First-principles data

crystal; symmetry; case; theory; remark; result; experiment
PtSrH2; R-3m, no. 166; -; PBEsol; doubtful; "average high-frequency dielectric constant 8.368; long-wavelength index of refraction (isotropic average) 2.893"; -
Ta3W2; C2/m, no. 12; -; PBEsol; -; "density of states within about 0.2 eV of the Fermi energy 0.818 states/eV per atom; GH 75.25 GPa; E_Hill 205.2 GPa; Poisson's ratio (Voigt–Reuss–Hill average) 0.363; longitudinal acoustic velocity (polycrystalline average) 4.400 km s⁻¹; transverse acoustic velocity vT in polycrystalline form 2.040 km s⁻¹"; Ta0.6W0.4 (alloy, Im-3m): Young's modulus 290 GPa (polycrystal, powder metallurgy, read from smoothed curve)
LiBSe2; I-42d; -; SOGGA11; -; volume per atom 16.6 Å^3/atom; -
MgPb2N6C6O6; R-3, no. 148; -; MACE-MPA-0 (machine-learned potential); -; "GH 20.86 GPa; E_Hill 56.99 GPa; second-order elastic constant C11 178.9 GPa; second-order elastic constant C12 73.94 GPa; second-order elastic constant C13 43.48 GPa; second-order elastic constant C33 62.47 GPa"; -
TiRuAl2; F-43m; -; PBEsol on HSE06 bands + SOC; -; "directionally averaged electron mobility at 300 K 224.7 cm² V⁻¹ s⁻¹; μp at 300 K (isotropic average) 135.7 cm² V⁻¹ s⁻¹"; -
damiaoite (In2Pt); -; +1.5% shear, axes [110] and [001]; N12; -; lowest zone-center optical phonon frequency (negative if imaginary) 132.5 cm^-1; -
two-layer pseudowollastonite (CaSiO3); C2/c, no. 15; -; GW (G₀W₀@r2SCAN); -; calculated Eg (direct) 7.470 eV; -
AlBN2; P-4m2, no. 115; -; LDA (VWN); -; calculated Eg 2.57 eV; -
BaGeF4; Amm2, no. 38; -; SG4; -; total (electronic + ionic) dielectric constant 10.7; -
W2GaC; P63/mmc; at 4.5 GPa; HSE12; -; calculated Eg 0.00 eV; -
GaRhHf2; P4/mmm, no. 123; -; r²SCAN; -; "calculated density 12.44 g/cm³; mean nearest-neighbour (NN) spacing 2.837 angstrom; a 3.380 angstrom; c-axis lattice parameter 6.192 angstrom; average distance from the Ga site to its 14 nearest neighbors 3.047 angstrom"; -
SnMg3SrN4; Cm, no. 8; biaxial ε∥ = +1.5%, (001) plane; HSE06; -; "distance from Sr to its farthest first-shell neighbor 2.741 angstrom; out-of-plane strain ε⊥ for the (001) orientation -1.562 %"; -